Simulation summary

According to HISS, tetragonal MnLiSb in #129 has a theoretical maximum gap around the Fermi energy of 1.489 eV, a theoretical E$_{LUMO}$ − E$_{HOMO}$ of 1.489 eV and a maximum local spin moment of 4.592 μB.
At the r2SCAN meta-GGA level, monoclinic AgNa$_3$Ra$_2$Si$_2$S$_8$ in #3 shows a conduction-band effective mass of 0.32 m_0.
At the GGA-PBEsol level, the (10-10) surface of CaPd2NiGa4 in R-3m (4.8 Å film) shows a surface energy σ of 1.19 J/m².
At the PET-OMat-S (machine-learned potential) level, cubic Pb$_7$SnCu$_4$ in #215 shows an incompressibility of 44 GPa.
At the r2SCAN-L level, a neutral In interstitial in Ir4InSe8 in I-4m2 (26-atom cell, from the pure elements) (remark: doubtful: it includes the strain energy of another functional's geometry) shows a defect formation energy of -0.28 eV.
According to TM, a (10-11) slab of rhombohedral KCaBr$_3$ (potassium calcium bromide) in #148 (12.5 Å thin film) has an E$_{vac}$ − E$_{CBM}$ of 1.98 eV.
According to r2SCAN meta-GGA, a (10-10) slab of hexagonal PtIrTi in #194 (11.3 Å thin film) has a work function φ of 3.82 eV.
At the HISS level, a (010) slab of monoclinic AlSr$_2$GeP in #11 (8.5 Å thin film) (remark: doubtful: it includes the strain energy of another functional's geometry) shows a surface energy σ of 0.68 J/m².
According to HSE06 hybrid DFT, a neutral Na monovacancy (site 1 of 2) in Na₂MnSnSe₄ in I-4 (cell size N_atoms = 32) has a theoretical maximum gap around the Fermi energy of 1.873 eV, a theoretical E$_{LUMO}$ − E$_{HOMO}$ of 0.000 eV, a total spin magnetic moment of the cell of 1 μB and a maximum local spin moment of 4.535 μB.
At the GGA-PBEsol level, orthorhombic GaNi$_2$ZrHfSb in #43 shows a mean atomic volume of 17.5 A^3/atom.
At the HSE06 hybrid DFT level, an Al-for-Pt substitution (Al$_{\mathrm{Pt}}$) in cubic PtTa$_3$ in #223 (1/8 substitution) shows a DOS near E$_F$ (about ±0.4 eV) of 0.598 states/eV per atom.
At the DSH level, orthorhombic SrS$_3$ (strontium trisulfide) in #41 shows a theoretical energy band gap of 2.68 eV.